Computed values

PBEsol run on SnMgNa2SSe3 [Cm, no. 8] finished: Debye temperature ΘD from the average sound velocity = 145.5 K
PBEsol run on LiSnNO [Pmmn] finished: Debye temperature ΘD from the average sound velocity = 526.9 K
PBEsol run on NiZrSi3 [P2/m, no. 10] finished: Debye temperature ΘD from the average sound velocity = 577.4 K
HSE06 run on Ba3GeAlSn2 [Imm2, no. 44] finished: Debye temperature ΘD from the average sound velocity = 210.0 K
HISS run on Mo4RuNb [Cmmm, no. 65] finished: Debye temperature ΘD from the average sound velocity = 473.2 K
BEEF-vdW run on PdCs2O2 [Immm, no. 71] finished: Debye temperature ΘD from the average sound velocity = 208.3 K
PBEsol run on Lu6Se5 [C2/m, no. 12], same cell size and shape as Sc6Se5 finished: Debye temperature ΘD from the average sound velocity = 250.4 K
r2SCAN run on Hf3PN [Cmcm, no. 63] finished: Debye temperature ΘD from the average sound velocity = 409.5 K
HSE06 run on PtLa [P63/mmc, no. 194] finished: Debye temperature ΘD from the average sound velocity = 164.4 K
PBEsol run on PtNiCo2Mo4 [Pmm2, no. 25] finished: Debye temperature ΘD from the average sound velocity = 459.3 K
PBEsol run on Mg3IrTa4 [Pmmm, no. 47] (remark: doubtful: it relaxed to a cell whose proportions differ from the given one's by over 8%) finished: Debye temperature ΘD from the average sound velocity = 275.1 K
r2SCAN run on TaAu3S3Te [R3m, no. 160] finished: Debye temperature ΘD from the average sound velocity = 169.3 K
SevenNet-0 (machine-learned potential) run on In6GaAlN6P2 [Cm, no. 8] finished: Debye temperature ΘD from the average sound velocity = 310.1 K
PBEsol run on AlGaBSb3 [Cm, no. 8] finished: Debye temperature ΘD from the average sound velocity = 308.9 K
SOGGA run on ZnPbS2 [P4/mmm, no. 123] finished: Debye temperature ΘD from the average sound velocity = 265.7 K
PBEsol run on CoPt2Nb [P4/mmm, no. 123] finished: Debye temperature ΘD from the average sound velocity = 403.7 K